Computed values

According to r²SCAN, a Ga-site vacancy in InGaZnO₄ in P2/m (ordered cation arrangement, net magnetization 1 μB (q = 0), 0 μB (q = -1)) (remark: one charge is never the lowest (negative U); the same atoms are lower as another defect; the spin is unsure; this method missed its lab check) has a transition level above valence band (0/-1) of 0.82 eV and a transition level below conduction band (0/-1) of 0.97 eV.
At the PBEsol ΔSCF on r2SCAN+rVV10 geometries level, a Hf atom (in C6H18HfN3; bonded to 3 N, and to 2 O of the surface) of the adsorbed product of the step O-Hf(NEtMe)3* + NH3 → O-Hf(NH2)(NEtMe)2* + HNEtMe (earlier: Hf(NEtMe)4 binds at O-H and loses NEtMe as HNEtMe) on (101)-oriented α-cristobalite SiO₂ with a single-silanol surface concentration of 4.9 × 10¹⁴ cm⁻² (θ = 0.61 nm⁻²) (remark: its lab check passed, but had no case like this; its calibration, in a metal, may not carry over; the product may have lower forms; less sure for a transition metal in a compound) shows a core-level Hf 4f7/2 binding energy (from the vacuum level of the adsorbate-free surface, calibrated to one measured line) of 20.73 eV.